Computed values

dissociation of adsorbed SiH2OC(CH3)(CHC(CH3)(O)) into acac* and SiH2* on Mo(111), acac: acetylacetonate / rev-vdW-DF2 (remark: this method missed its lab check; the barrier may be too low, as DFT didn't follow the whole path) / forward barrier Ea,fwd, referenced to the adsorbed reactant: 0.46 eV
surface reaction SiIN(CH3)2(ad) → N(CH3)2(ad) + SiI(ad) on Si-terminated TiSi2(021) (C49 phase, axis order a < c < b) / optB88-vdW//rev-vdW-DF2 (remark: the same calculation in rev-vdW-DF2 missed its lab check) / forward barrier Ea,fwd, referenced to the adsorbed reactant: 0.32 eV
elementary step cyclo[CCHCHCHCH]_ads → cyclo[CCCHCHCH]_ads + H_ads at the Si-terminated CoSi2(111) surface / optB88-vdW//rev-vdW-DF2 (remark: the same calculation in rev-vdW-DF2 missed its lab check) / forward barrier Ea,fwd, referenced to the adsorbed reactant: 1.12 eV
reaction Ir(chd)* → Ir* + chd* on Ir(111), chd: 1,3-cyclohexadiene / RPBE//rev-vdW-DF2 (remark: DFT didn't follow the whole path) / forward barrier Ea,fwd, referenced to the adsorbed reactant: 1.94 eV
the reaction TiH(NH)* → Ti(NH)* + H* on N/Ti-terminated TiN(100) / rev-vdW-DF2 (remark: this method missed its lab check) / forward barrier Ea,fwd, referenced to the adsorbed reactant: 1.49 eV
reaction AlH2(N(CH3)2)* → AlH(N(CH3)2)* + H* on Al-terminated θ-CuAl2(001) / rev-vdW-DF2 (remark: this method missed its lab check) / forward barrier Ea,fwd, referenced to the adsorbed reactant: 0.75 eV / saddle-point energy with respect to the gaseous reactant: -1.52 eV
loss of one H atom from adsorbed CH2NH to the surface, forming CH2N* and H*, on Si-terminated Mo3Si(110) / RPBE//rev-vdW-DF2 / forward barrier Ea,fwd, referenced to the adsorbed reactant: 1.45 eV / saddle-point energy with respect to the gaseous reactant: 0.52 eV
the reaction PO* → O* + P* on Ni-terminated δ-Ni2Si(100) (axes b < a < c) / rev-vdW-DF2 (remark: this method missed its lab check) / forward barrier Ea,fwd, referenced to the adsorbed reactant: 0.09 eV
MoO* → Mo* + O* on hexagonal MoSi2(10-11) (Si-terminated) / optB88-vdW//rev-vdW-DF2 (remark: the same calculation in rev-vdW-DF2 missed its lab check; the saddle has no imaginary mode on a rigid slab; the barrier may be far too high, as the path may not begin at the reactant's lowest pose) / forward barrier Ea,fwd, referenced to the adsorbed reactant: 0.92 eV
bond-breaking step CF2* → CF* + F* on carbon-precovered ruthenium (0001), 3.9 C nm⁻², cell cross-section 1.02 nm^2 / RPBE//rev-vdW-DF2 (remark: the search may have missed a lower arrangement of the layer) / forward barrier Ea,fwd, referenced to the adsorbed reactant: 0.28 eV / activation energy of the reverse reaction from the separately adsorbed products: 0.83 eV / difference in gas-referenced transition-state energy between the covered and clean surfaces (covered − clean): 0.27 eV
elementary step CH3N* → CH2N* + H* at the Al/Sc-terminated (111) surface of Al3Sc / rev-vdW-DF2 (remark: this method missed its lab check) / forward barrier Ea,fwd, referenced to the adsorbed reactant: 0.95 eV
the reaction CH3CHCH* → CH2CHCH* + H* on Al/Ni-terminated NiAl(110) / optB88-vdW//rev-vdW-DF2 (remark: the same calculation in rev-vdW-DF2 missed its lab check) / forward barrier Ea,fwd, referenced to the adsorbed reactant: 1.36 eV
reaction Hacac* → acac* + H* on Si-terminated IrSi(011) (axes b < a < c), Hacac: acetylacetone (enol), acac: acetylacetonate / RPBE//rev-vdW-DF2 / forward barrier Ea,fwd, referenced to the adsorbed reactant: 0.34 eV / saddle-point energy with respect to the gaseous reactant: 0.04 eV
reaction Rh(C2H4)2(Cp)* → Rh(cyclo[CCHCHCHCH])(C2H4)2* + H* on Rh(111) precovered with 5.1 O per nm², cell cross-section 1.57 nm^2 / rev-vdW-DF2 (remark: this method missed its lab check on clean surfaces' barriers) / forward barrier Ea,fwd, referenced to the adsorbed reactant: 0.47 eV / difference in gas-referenced transition-state energy between the covered and clean surfaces (covered − clean): -0.05 eV
fluorine transfer from adsorbed TaF2 to the N-terminated ε-TaN(10-11) surface to form adsorbed TaF / rev-vdW-DF2 (remark: this method missed its lab check) / forward barrier Ea,fwd, referenced to the adsorbed reactant: 0.66 eV
the reaction chain-C6* → CCCC* + C2* on Si-terminated tetragonal WSi2(112), chain-C6: a chain of bare carbon atoms / optB88-vdW//rev-vdW-DF2 (remark: the same calculation in rev-vdW-DF2 missed its lab check) / forward barrier Ea,fwd, referenced to the adsorbed reactant: 2.33 eV